Q: What does DFT-r2SCAN give for SrNiPdSi2 [I-4m2]?
A: The formation enthalpy is -0.63 eV per atom.